We ran RPA+ on HSE06's orbitals on V(O)-mediated C(O) diffusion in Al2O3 (θ-phase, 2- charge state) (remark: At the highest saddle the closed shell isn't the lowest electronic state; The program warned of gap_may_close; this method missed its lab check) and found that its ΔEm ([0 1 0] direction) is 4.05 eV.
When V(Ga)-mediated In(Ga) diffusion in GaP (3- charge state) is calculated with DFT-r2SCAN (remark: The r2SCAN search in 216 sites also met a path whose top is at only about 2.1 eV), the three-dimensional migration energy is 2.31 eV and the energy at the top of the highest solute-atom jump is 1.64 eV.
We ran r²SCAN with HSE06 band edges on a lithium-on-calcium substitution in Ca4Nb2O9 (P21/c, no. 14) (site 4e at 0.38 0.02 0.07, in the growth that favours it most) and found that its E_f(q = +2, EF = E_VBM) is 0.07 eV and its E_f(q = -1, EF = E_VBM) is 2.65 eV.
We ran r²SCAN+rVV10 with HSE06 band edges on a mercury vacancy in HgZn3Te4 (Pmn21, no. 31) (remark: further charges may be stable) and found that its (0/-1) charge transition level above the VBM is 0.12 eV, its (0/-1) charge transition level below the CBM is 1.52 eV, its (-1/-2) charge transition level above the VBM is 0.21 eV and its (-1/-2) charge transition level below the CBM is 1.43 eV.
We ran DFT-r2SCAN on a neutral N vacancy in Cr3PdN (P-4m2) (N-rich) and found that its unrelaxed formation energy E_f is 2.86 eV and its change in total magnetic moment is 0.0 Bohr magnetons.
When the Ag3SeF8(001) surface (C222, no. 21) (terminated by half a plane of AgF2 over Ag) is calculated with DFT-r2SCAN, the outward shift δz of outer Ag atoms with respect to mid-slab is 0.06 Å and the outward shift δz of outer F atoms with respect to mid-slab is 0.08 Å.
When WO(P2O7) (Pnma, no. 62) is calculated with r²SCAN+rVV10, the energy cost of exfoliation per unit area (ΔE_exf) is 36.6 meV/Å^2, the E_exf per atom is 57 meV atom⁻¹, the ionization potential of the 2D sheet is 9.69 eV and the monolayer electron affinity is 7.19 eV.
We ran r²SCAN+U on the natrochalcite-type NaCo2Mo2O10H3(001) surface (terminated by O over half a plane of Na and Mo) and found that its energy of occupied surface states above the valence band maximum is 0.23 eV and its isotropic surface stress f (tensile positive) is -0.5 N/m.
When the ZrW2(100) surface (Fd-3m, no. 227) (terminated by 2 W over Zr) is calculated with DFT-r2SCAN, the vacuum work function is 4.0 eV.
When a small hole polaron in Heusler Ru2TiSn is calculated with DFT-r2SCAN (remark: no self-trapped carrier was found), the self-trapping energy is 0.00 eV.
We ran DFT-r2SCAN on the ZnBeSe2(100) surface (Pmc21, no. 26) (terminated by BeSe over ZnSe, from the bulk band edges) and found that its E_vac − E_CBM is 3.0 eV.
When H vacancy in Y(BH4)3 (Fm-3c) is calculated with r²SCAN with HSE06 band edges, the zero-phonon line energy E_ZPL for capture of a hole by the defect with charge 0 is 3.84 eV, the reorganization energy for hole capture by the q = 0 defect is 1.99 eV, the average phonon energy for hole capture in charge state 0 is 64 meV, the classical hole capture barrier from the configuration coordinate diagram (initial charge 0) is 0.43 eV, the peak photon energy emitted if hole capture by the 0 charge state is radiative is 1.85 eV and the luminescence band width at 300 K for capture of a hole by the defect with charge 0 is 0.91 eV.